Formula & Case & Method & Interatomic distance R(Nb-Br) of the cleaving bond [Å] & MBO of the breaking Nb–Br bond & Interatomic distance R(H-N) of the cleaving bond [Å] & MBO of the breaking H–N bond & Distance between the Nb and N atoms of the bond being made [Å] & MBO(Nb···N) for the bond being formed \\
\hline
transition state for protolytic elimination of HBr from NbBr5 + (CH3)3CNH2 to form Nb((CH3)3CNH)Br4 in the gas phase & reaction path with spin multiplicity 1 & ωB97X-D3(BJ) & 3.01 & 0.48 & 1.62 & 0.12 & 2.03 & 0.91 \\